Within r²SCAN, monoclinic Ag1 K1 O4 P1 [#15] is found to have an enthalpy of formation of -1.75 eV per atom.